1. SrLaPrCo2ThO8 in P4bm: HSE06 ρ 7.08 g cm⁻³
2. SnPBr in P41, No. 76: PBEsol ρ 4.44 g cm⁻³, E_hull (compound itself excluded from the hull) 49 meV/atom
3. Al3Zn2Hg in P63/mmc, No. 194: r2SCAN ρ 6.80 g cm⁻³, E_hull (compound itself excluded from the hull) 102 meV/atom, cohesive energy per atom 2.26 eV/atom, DOS at the Fermi level 0.28 per eV per atom
4. Zr5In7Ga5Sn3 in Cccm: r2SCAN ρ 7.90 g cm⁻³, E_hull (compound itself excluded from the hull) 37 meV/atom, cohesive energy per atom 3.84 eV/atom, DOS at the Fermi level 0.20 per eV per atom
5. AlBeScC2 in P3m1, No. 156: r2SCAN ρ 3.37 g cm⁻³, E_hull (compound itself excluded from the hull) -39 meV/atom, cohesive energy per atom 5.87 eV/atom
6. PbPt24Ni6Ho in Pm-3m, No. 221: r2SCAN ρ 18.59 g cm⁻³, DOS at the Fermi level 0.886 per eV per atom
7. VPd7Zn7KF48 in P1, No. 1: r²SCAN0 ρ 4.60 g cm⁻³
8. Ag16Cd7PdGe8S32 in P1: HSEsol ρ 4.96 g cm⁻³, E_hull (compound itself excluded from the hull) 21 meV/atom
9. Bi3LuO6 in P1, No. 1: r²SCAN+U ρ 8.96 g cm⁻³, E_hull (compound itself excluded from the hull) 42 meV/atom
10. Sn3Zr3Li2N in P63/mcm, No. 193: PBEsol ρ 6.72 g cm⁻³, E_hull (compound itself excluded from the hull) 24 meV/atom, DOS at the Fermi level 0.53 per eV per atom
11. Sn3PbO8 in P-421m, No. 113: r2SCAN ρ 7.61 g cm⁻³, E_hull (compound itself excluded from the hull) 9 meV/atom, cohesive energy per atom 4.54 eV/atom
12. CdCu22Eu6 in Fm-3m, No. 225: r2SCAN ρ 8.52 g cm⁻³, E_hull (compound itself excluded from the hull) 38 meV/atom, cohesive energy per atom 3.53 eV/atom, DOS at the Fermi level 0.41 per eV per atom
13. SnAlTaTi5O in Pmn21, No. 31: r2SCAN ρ 6.84 g cm⁻³, E_hull (compound itself excluded from the hull) 61 meV/atom
14. TiAlBiSrO6 in R3, No. 146: r2SCAN ρ 6.62 g cm⁻³, cohesive energy per atom 5.79 eV/atom
15. ordered InAs0.8P0.2 in R3m, No. 160: r2SCAN ρ 5.38 g cm⁻³, E_hull (compound itself excluded from the hull) 4 meV/atom, cohesive energy per atom 3.06 eV/atom
16. Al3AsP2 in P31m, No. 157: r²SCAN+rVV10 ρ 2.85 g cm⁻³, cohesive energy per atom 4.24 eV/atom
17. TiAlBiPbO6 in P42/m, No. 84: PBEsol ρ 7.19 g cm⁻³, E_hull (compound itself excluded from the hull) 19 meV/atom
18. CdAl2SiP4 in Pc: r2SCAN ρ 3.16 g cm⁻³, E_hull (compound itself excluded from the hull) 22 meV/atom, cohesive energy per atom 3.80 eV/atom
19. Co6Ni5Te2 in P4mm: r2SCAN ρ 8.79 g cm⁻³, cohesive energy per atom 4.33 eV/atom, DOS at the Fermi level 0.59 per eV per atom
20. RhZrGe2 in Pbam, No. 55: r2SCAN ρ 8.56 g cm⁻³, E_hull (compound itself excluded from the hull) 8 meV/atom, cohesive energy per atom 5.47 eV/atom, DOS at the Fermi level 0.59 per eV per atom
21. Al3YC3 in P63mc, No. 186: r2SCAN ρ 3.89 g cm⁻³, cohesive energy per atom 5.76 eV/atom
22. Tl2SiF6 (thallium(I) hexafluorosilicate) in P-3m1, No. 164: r2SCAN ρ 6.63 g cm⁻³, cohesive energy per atom 4.44 eV/atom; vs experiment: Tl2SiF6 (Fm-3m): density = 5.72 g/cm³
23. In2BiTe4 in I4/m, No. 87: r²SCAN+rVV10 ρ 6.30 g cm⁻³, E_hull (compound itself excluded from the hull) 78 meV/atom, cohesive energy per atom 2.85 eV/atom
24. Ga2TlN3 in Cmc21, No. 36: r2SCAN ρ 8.15 g cm⁻³, E_hull (compound itself excluded from the hull) 310 meV/atom, cohesive energy per atom 3.82 eV/atom